formula  symmetry  system  theory  remark  electron affinity [eV]  measured
Ca1 Cl2  R-3m  two-dimensional crystal, 1 layer  rev-vdW-DF2  -  2.61  -
GaP  -  (11-20) film, about 8 Å thick  DFT (PBE)  -  3.80  -
rock-salt PbTe (0 0 1)  Fm-3m  19.3 Å film  hybrid DFT (HSE06)  -  3.49  PbTe (Fm-3m): electron affinity = 4.6 eV
Na2TaNbO6  R-3  (11-20) surface, 8.2 Å film  DFT (PBEsol)  -  3.97  -
Mn1 Te2 Zn1 (11-20)  R3m  8.7 Å film  DFT (PBE)  not the ground state  4.27  -
Ga1 In1 O4 Zn1 (11-20)  R3m  6.6 Å film  DFT (PBEsol)  -  4.79  -
FeOCl-type ZrNI  -  two-dimensional crystal, 1 layer  PBE+D3(BJ)  -  4.50  -
Mo2 S5 Se3 W2  -  iodine on the selenium site (I_Se) (site 2 of 3) in a sheet, 16.7% I  DFT-LDA  doubtful  4.02  -
Hf1 S6 Zr2  C2/m  two-dimensional crystal, 2 layers  optB86b-vdW  -  5.47  -
rock-salt MgS  Fm-3m  (001) surface, 15.5 Å film  DFT (r2SCAN)  -  2.27  -
1T-HfS2  P-3m1  sheet, 4 layers  PBE+D3(BJ)  -  5.22  -
Se5 Te1 (1 0 0)  C2  15.8 Å film  PBE0@PBE  -  4.71  -
ordered Hf0.8Zr0.2Se2  C2/m  two-dimensional crystal, 2 layers  DFT (r2SCAN)  -  5.03  -
Ge1 Sb2 Se1 Te3  R3m  two-dimensional crystal, 1 layer  rev-vdW-DF2  doubtful  5.01  -
O4 Si1 Ti1 (1 0 0)  Pmn2_1  5.7 Å film  DFT (PBE)  -  4.48  -
ordered Hf0.5Zr0.5O2 (0 1 0)  Pmmn  5.4 Å film  DFT (PBE)  -  2.23  -